Re(0001) with adsorbed PH₃ and no other surface species or termination layer, adsorbed without dissociation, 0.95/nm² by vdW-DF2 (remark: at best metastable, as a reacted form is lower in r2SCAN+rVV10) => shortest P-Re bond length between adsorbate and surface 2.49 Å